- Ti5Si3 [P63/mcm], Ti-rich by 0.2 at.%: r2SCAN + transition-state theory with r2SCAN vibrations (remark: this method missed its lab check on diffusion in compounds; uses lower magnetic states in which it wasn't relaxed; a lower path may exist) Arrhenius activation energy at 300 °C of the net-transport (not tracer) diffusivity of Ti (along c) 2.74 eV, log10 of the net-transport (not tracer) diffusivity of Ti in cm²/s at 100 °C (along c) -38.4, log10 of the net-transport (not tracer) diffusivity of Ti in cm²/s at 300 °C (along c) -25.5, log10 of the net-transport (not tracer) diffusivity of Ti in cm²/s at 400 °C (along c) -21.9, prefactor of the net-transport (not tracer) diffusivity of Ti (along c) 0.04 cm²/s, activation volume of the net-transport (not tracer) diffusivity of Ti (along c) -0.10 atomic volumes
- TiSi2 [Fddd], stoichiometric compound, lattice parameters in the order a < b < c: RPBE + transition-state theory with r2SCAN vibrations (remark: the same calculation in r2SCAN missed its lab check on diffusion in compounds; leaves out a mechanism that could be faster; a lower path may exist) Arrhenius activation energy at 300 °C of the net-transport (not tracer) diffusivity of Ti (along c) 4.72 eV, log10 of the net-transport (not tracer) diffusivity of Ti in cm²/s at 100 °C (along c) -62.4, log10 of the net-transport (not tracer) diffusivity of Ti in cm²/s at 300 °C (along c) -40.2, log10 of the net-transport (not tracer) diffusivity of Ti in cm²/s at 400 °C (along c) -34.1
- TiSi [Pnma], 0.2 at.% excess Si: r2SCAN + transition-state theory with r2SCAN vibrations (remark: this method missed its lab check on diffusion in compounds; leaves out a mechanism that could be faster; a lower path may exist) Arrhenius activation energy at 300 °C of the net-transport (not tracer) diffusivity of Ti (along b) 2.67 eV, log10 of the net-transport (not tracer) diffusivity of Ti in cm²/s at 100 °C (along b) -41.1, log10 of the net-transport (not tracer) diffusivity of Ti in cm²/s at 300 °C (along b) -28.5, log10 of the net-transport (not tracer) diffusivity of Ti in cm²/s at 400 °C (along b) -25.0, prefactor of the net-transport (not tracer) diffusivity of Ti (along b) 1e-05 cm²/s, activation volume of the net-transport (not tracer) diffusivity of Ti (along b) 1.14 atomic volumes
- Al3Ti [I4/mmm], tI8 (D0_22) structure, exact stoichiometry: RPBE + transition-state theory with r2SCAN vibrations (remark: the same calculation in r2SCAN missed its lab check on diffusion in compounds) Arrhenius activation energy at 300 °C of the net-transport (not tracer) diffusivity of Ti (in the basal plane) 3.90 eV, log10 of the net-transport (not tracer) diffusivity of Ti in cm²/s at 100 °C (in the basal plane) -52.7, log10 of the net-transport (not tracer) diffusivity of Ti in cm²/s at 300 °C (in the basal plane) -34.3, log10 of the net-transport (not tracer) diffusivity of Ti in cm²/s at 400 °C (in the basal plane) -29.2
- Al2Ti [Cmmm], ideal stoichiometry, b axis longer than a axis: PBEsol + transition-state theory with r2SCAN vibrations (remark: the same calculation in r2SCAN missed its lab check on diffusion in compounds; a lower path may exist) Arrhenius activation energy at 300 °C of the net-transport (not tracer) diffusivity of Ti (along c) 4.06 eV, log10 of the net-transport (not tracer) diffusivity of Ti in cm²/s at 100 °C (along c) -55.1, log10 of the net-transport (not tracer) diffusivity of Ti in cm²/s at 300 °C (along c) -35.9, log10 of the net-transport (not tracer) diffusivity of Ti in cm²/s at 400 °C (along c) -30.6